crystal; space group; functional; formation energy [eV per atom]
cubic rhodium cadmium boride (Rh₃CdB); Pm3̄m; DFT (r2SCAN); -0.23
In2AlN3; Cmc21; r2SCAN+rVV10; -0.65
monoclinic barium tungsten oxide (Ba₂W₃O₁₀); C2/m; r2SCAN+rVV10; -2.73
SmPtGe; Pnma; DFT (r2SCAN); -1.20